Calculated properties

polar o-ZrO2 co-doped with cation-site Sc (6.25%) and anion-site H (3.12%), zero external stress, random alloy modelled by one Zr30Sc2O62H2 SQS / DFT-r2SCAN (remark: not checked against measurements) / a-axis lattice constant: 5.275 Å / unit-cell edge b: 5.067 Å / lattice parameter c: 5.100 Å
planar-constrained layered hexagonal phase of Al0.75Sc0.25N with 8.33% of the cations replaced by Si and 8.33% of the anions by C, zero external stress, random alloy modelled by one Al32Sc12Si4C4N44 SQS / DFT-r2SCAN (remark: not checked against measurements) / a-axis lattice constant: 3.382 Å / lattice parameter c: 4.308 Å
layered hexagonal (held flat) AlN with Ca on 8.33% of the cation sites and Hf on 8.33% of the cation sites, clamped to the wurtzite phase's (0001) plane at -3% biaxial strain, one quasi-random Al40Ca4Hf4N48 cell / r2SCAN+rVV10 (remark: not checked against measurements) / a-axis lattice constant: 3.107 Å / lattice parameter c: 4.943 Å
perovskite (CaTiO3)_8 containing 4 Ca-site Nd and 4 Ti-site Al, one special quasirandom structure, stress-free, space group P1, pseudo-cubic axes ordered a ≤ b ≤ c / DFT-PBEsol (remark: not checked against measurements) / a-axis lattice constant: 3.773 Å / cell parameter along the b axis: 3.786 Å / c: 3.791 Å / cell volume per formula unit: 54.17 Å3
zb-Al0.67Sc0.33N:Mg,Si with Mg on 8.33% and Si on 8.33% of cation sites, zero external stress, random alloy modelled by one Al24Sc16Si4Mg4N48 SQS / DFT-PBEsol (remark: not checked against measurements) / a-axis lattice constant: 4.540 Å
Zn/Zr co-substituted AlN in the layered hexagonal phase, kept flat, with cation-site fractions of 16.7% and 16.7%, respectively, epitaxially strained to the (0001) plane of the wurtzite phase at -2% biaxial strain, single Al32Zn8Zr8N48 SQS / DFT-r2SCAN (remark: not checked against measurements) / a-axis lattice constant: 3.161 Å / lattice parameter c: 4.845 Å
polar o-HfO2 co-doped on the cation sublattice with Ba (3.12%) and Mo (3.12%), zero external stress, random alloy modelled by one Hf30BaMoO64 SQS / DFT-HSE06 (remark: not checked against measurements) / a-axis lattice constant: 5.290 Å / unit-cell edge b: 5.058 Å / lattice parameter c: 5.093 Å
zinc-doped zinc blende BeO, 4.17 at.% on the cation sublattice, zero external stress, random alloy modelled by one Be46Zn2O48 SQS / r2SCAN+rVV10 (remark: not checked against measurements) / a-axis lattice constant: 3.824 Å